Calculated properties

Crystal; Case; Functional; Remark; Result
rearranged form of amorphous Al2O3 with F, then modified (O replaced by 2 F: 0.9 per nm²); recoil ejection of AlF2 from the surface, 1.11 nm² cell, 0 K, one simulation of a 15.64 eV kick along the outward normal to the whole AlF2 unit, which is anchored by 2 Al-O bonds and whose Al sits 1.32 Å below the top atom; r2SCAN molecular dynamics; a learned potential made the glass; "potential energy change at 7.93 fs 1.06 eV; potential energy change at 16 fs 2.51 eV; potential energy change at 24.36 fs 3.71 eV; potential energy change at 33.17 fs 4.76 eV; potential energy change at 42.67 fs 6.08 eV; potential energy change at 55.31 fs 7.92 eV"
amorphous SiO2 with 1.4 free OH groups per nm²; one impact of a neutral 25 eV H atom, target at 0 K, bombarded at normal incidence, line of incidence 0.34 Å from O (0.6 Å below the surface) and 1.46 Å from Si (1.2 Å below), depth zero at the highest host atom, negative on the vacuum side; r2SCAN molecular dynamics; "one trajectory, not a mean; a learned potential made the glass"; "potential energy change at 5.2 fs 1.18 eV; potential energy change at 6.2 fs 0.22 eV; potential energy change at 15.8 fs 1.11 eV; potential energy change at 26.4 fs 3.57 eV; potential energy change at 37.8 fs 2.57 eV; potential energy change at 48 fs 2.30 eV"
hydroxylated monoclinic HfO2(001), with 7.6 bridging OH per nm², then modified (OH replaced by Br: 0.9 per nm²); recoil ejection of HfBr from the surface, 1.06 nm² cell, 0 K, one simulation of a 17.0 eV kick along the outward normal to the whole HfBr unit, which is anchored by 6 Hf-O bonds and whose Hf sits 2.44 Å below the top atom; r2SCAN molecular dynamics; may be off, as the trajectory didn't conserve energy well; "potential energy change at 149.56 fs 10.54 eV; potential energy change at 190.7 fs 11.27 eV; potential energy change at 233.14 fs 11.00 eV; potential energy change at 281.46 fs 11.66 eV"